* La2Mn2O3Se2 (I4/mmm), (103) surface, ending in Se over O, from the bulk band edges: HSE06 hybrid DFT VBM depth below vacuum 4.78 eV
* SrV<sub>4</sub>O<sub>10</sub> (#2), (01-1) facet, O (out of VO) termination above V (out of VO) and O, from the bulk band edges: r2SCAN+U VBM depth below vacuum 5.59 eV